amorphous In-Ga-Zn oxide (In:Ga:Zn = 3:2:1), H atom (neighbours Ga at 1.69 Å (which has 4 O), In at 1.91 Å (5 O); nearest O at 2.51 and 2.60 Å) at an O vacancy with one H 6.8 Å away (charge +1; as H on metal; the missing O was bonded to 2 In, 1 Ga and 1 Zn; the metals nearest to the vacant site are Zn at 1.9 Å, In at 1.9 Å, Ga at 2.3 Å, In at 2.5 Å and In at 3.4 Å) by LAK on r²SCAN geometries (remark: such values missed their lab check, which had only other elements; a learned potential made the glass; includes a lasting rearrangement of the glass) -> ²H quadrupolar coupling constant (C_Q) 0.071 MHz, asymmetry parameter of the nuclear quadrupole interaction 0.14
interstitial O near the interface of amorphous Al2O3 on amorphous SiO2, 4.7 Å into the amorphous Al2O3 from interface 1, bonded to 2 Al + 1 O at charge +1, bonded to 3 Al at charge -2 by HISS (remark: one site in one model; includes a wider rearrangement of the stack; the defect moves or rebonds away from this site; not converged with the cell's size; its depth differs with its charge; the same calculation in HSE06 missed its lab check) -> E(0/-2) − E_V, with E_V of amorphous Al2O3 2.51 eV
gaseous SiMe2(NC4H8), name: dimethyl(pyrrolidino)silicon by G0W0@ωB97X-D3(BJ)//ωB97X-D3(BJ) (remark: not checked against measurements) -> vertical ionization energy from occupied level 1 (counted from the HOMO, degenerate levels as one) 6.7 eV, vertical ionization energy from occupied level 2 (counted from the HOMO, degenerate levels as one) 8.7 eV, vertical ionization energy from occupied level 3 (counted from the HOMO, degenerate levels as one) 9.4 eV, vertical ionization energy from occupied level 4 (counted from the HOMO, degenerate levels as one) 10.8 eV, vertical ionization energy from occupied level 5 (counted from the HOMO, degenerate levels as one) 11.0 eV, vertical ionization energy from occupied level 6 (counted from the HOMO, degenerate levels as one) 11.7 eV
wurtzite ZnO with Zr on 2.08% of the cation sites and compensating vacancies on 2.08% of the cation sites, stress-free, one quasi-random Zn46ZrO48 cell by DFT-LDA (remark: not checked against measurements) -> squared thickness-mode coupling factor k_t² 8.4 %